Computed values

According to detailed balance with unit sticking on rev-vdW-DF2, surface-bound Al(CH2CHCH2)Cl2 on aluminum-terminated Ni2Al3(10-11) (remark: this method missed its lab check on binding energies) has a log10 of the desorption rate constant in s⁻¹ (200 °C) of -10.2, a log10 of the desorption rate constant in s⁻¹ (300 °C) of -5.0 and a log10 of the desorption rate constant in s⁻¹ (400 °C) of -1.5.